Task: estimate the DFT-PBEsol result for a free-standing 2D crystal of Ga3In3Se2STe3.
Answer: average nearest-neighbour interatomic distance 2.578 Å, height difference Δz between the highest and lowest atoms 5.260 Å, lattice parameter a 6.892 Å, mean interatomic distance between selenium and its 3 nearest neighbouring atoms 2.557 Å and mean interatomic distance between sulfur and its 3 nearest neighbouring atoms 2.425 Å

Q: What does DFT-PBEsol give for the (100) surface of CuLiS2 (Pnnm, no. 58) (5.8 Å thick film)?
A: The average nearest-neighbour interatomic distance is 2.268 Å, the z_max − z_min of the slab's atomic positions is 5.312 Å and the closest atom–atom distance is 2.204 Å.

Task: estimate the DFT (LDA) result for the (100) surface of Al5In2 (C2/m, no. 12) (4.5 Å thick film).
Answer: average nearest-neighbour interatomic distance 2.791 Å, z_max − z_min of the slab's atomic positions 2.861 Å and closest atom–atom distance 2.710 Å

Q: What does DFT-PBE give for the (111) surface of L12 ZrIr3 (Pm-3m) (9.2 Å film)?
A: The average nearest-neighbour interatomic distance is 2.750 Å, the z_max − z_min of the slab's atomic positions is 6.853 Å and the closest atom–atom distance is 2.730 Å.

Task: estimate the DFT-r2SCAN result for the (11-20) surface of AlSrGe (P-6m2, no. 187) (8.6 Å thick film).
Answer: average nearest-neighbour interatomic distance 2.761 Å, z_max − z_min of the slab's atomic positions 6.848 Å and closest atom–atom distance 2.446 Å

Q: What does DFT-PBE give for the (11-20) surface of ordered Mg0.5Zn0.5O (R-3m, no. 166) (6.1 Å thick film)?
A: The average nearest-neighbour interatomic distance is 2.013 Å, the z_max − z_min of the slab's atomic positions is 4.481 Å and the closest atom–atom distance is 1.991 Å.

Task: estimate the DFT-PBEsol result for the (010) surface of ordered NbW0.5Mo0.5 (Cmmm, no. 65) (9.1 Å thick film).
Answer: average nearest-neighbour interatomic distance 2.708 Å, z_max − z_min of the slab's atomic positions 6.856 Å and closest atom–atom distance 2.656 Å

Task: estimate the DFT-PBE result for the (11-20) surface of ordered Ba0.5Ca0.5F2 (R-3m, no. 166) (4.2 Å thick film).
Answer: average nearest-neighbour interatomic distance 2.326 Å, z_max − z_min of the slab's atomic positions 2.355 Å and closest atom–atom distance 2.274 Å

Q: What does DFT-PBE give for the (100) surface of SnSiO4 (Pmn21) (4.5 Å film)?
A: The average nearest-neighbour interatomic distance is 1.743 Å, the z_max − z_min of the slab's atomic positions is 4.718 Å and the closest atom–atom distance is 1.548 Å.

Q: What does DFT-PBEsol give for the (101) surface of CuO (copper(II) oxide) (P4_2/mmc, no. 131) (5.0 Å thick film)?
A: The average nearest-neighbour interatomic distance is 1.836 Å, the z_max − z_min of the slab's atomic positions is 3.501 Å and the closest atom–atom distance is 1.812 Å.

Q: What does DFT-PBE give for the (001) surface of SnAuCu (I4/mmm, no. 139) (19.4 Å thick film)?
A: The average nearest-neighbour interatomic distance is 2.744 Å, the z_max − z_min of the slab's atomic positions is 17.14 Å and the closest atom–atom distance is 2.685 Å.

Q: What does DFT-PBEsol give for a (001) film of SrO (about 13 Å thick, with Cd for the outermost Sr)?
A: The average nearest-neighbour interatomic distance is 2.409 Å, the height difference Δz between the highest and lowest atoms is 10.00 Å and the distance from a substituted site to the nearest host atom in the film is 2.339 Å.

Task: estimate the DFT-PBEsol result for the (010) surface of AlGa2P2As (Cm, no. 8) (5.9 Å thick film).
Answer: average nearest-neighbour interatomic distance 2.357 Å, z_max − z_min of the slab's atomic positions 4.478 Å and closest atom–atom distance 2.322 Å

Task: estimate the PBE+D3(BJ) result for a sheet of InTe (P63/mmc) (3 layers).
Answer: average nearest-neighbour interatomic distance 2.815 Å, height difference Δz between the highest and lowest atoms 23.11 Å and mean layer spacing 8.761 Å

Task: estimate the DFT-PBEsol result for a (001) film of SrSnP (about 9 Å thick (on the ordered crystal's own axes), with In for the outermost Sn).
Answer: average nearest-neighbour interatomic distance 2.696 Å, height difference Δz between the highest and lowest atoms 8.355 Å and distance from a substituted site to the nearest host atom in the film 2.512 Å

Q: What does DFT-PBE give for the (10-10) surface of MoW2N3 (P-62m, no. 189) (17.2 Å thick film)?
A: The average nearest-neighbour interatomic distance is 2.158 Å, the z_max − z_min of the slab's atomic positions is 15.69 Å and the closest atom–atom distance is 2.074 Å.

Task: estimate the DFT-PBEsol result for the (110) surface of rock-salt titanium mononitride (5.9 Å thick film).
Answer: average nearest-neighbour interatomic distance 2.001 Å, z_max − z_min of the slab's atomic positions 4.408 Å and closest atom–atom distance 1.964 Å

Q: What does DFT-r2SCAN give for the (010) surface of monoclinic KO3Cl (8.4 Å thick film)?
A: The average nearest-neighbour interatomic distance is 1.732 Å, the z_max − z_min of the slab's atomic positions is 7.776 Å and the closest atom–atom distance is 1.477 Å.

Task: estimate the DFT-PBEsol result for the (10-10) surface of wurtzite InAs (P63mc) (7.5 Å film).
Answer: average nearest-neighbour interatomic distance 2.597 Å, z_max − z_min of the slab's atomic positions 5.605 Å and closest atom–atom distance 2.561 Å

Q: What does DFT-PBE give for the (110) surface of NiCu (Pm-3m) (4.0 Å film)?
A: The average nearest-neighbour interatomic distance is 2.449 Å, the z_max − z_min of the slab's atomic positions is 2.465 Å and the closest atom–atom distance is 2.449 Å.

Task: estimate the DFT-PBE result for the (11-20) surface of NiFe2CrTi4 (R3m, no. 160) (4.2 Å thick film) (remark: doubtful).
Answer: average nearest-neighbour interatomic distance 2.382 Å, z_max − z_min of the slab's atomic positions 2.166 Å and closest atom–atom distance 2.334 Å

Task: estimate the DFT-PBEsol result for the (11-20) surface of Si2CGe (R3m, no. 160) (10.0 Å thick film).
Answer: average nearest-neighbour interatomic distance 2.019 Å, z_max − z_min of the slab's atomic positions 10.21 Å and closest atom–atom distance 1.834 Å

Q: What does DFT (LDA) give for the (010) surface of TiGeSi (Fdd2, no. 43) (8.6 Å thick film)?
A: The average nearest-neighbour interatomic distance is 2.535 Å, the z_max − z_min of the slab's atomic positions is 6.654 Å and the closest atom–atom distance is 2.518 Å.

Task: estimate the PBE+D3(BJ) result for a free-standing 2D crystal of NbSe2 (niobium diselenide) (P6_3/mmc, no. 194) (1 ML).
Answer: average nearest-neighbour interatomic distance 2.599 Å, height difference Δz between the highest and lowest atoms 3.369 Å and lattice parameter a 3.428 Å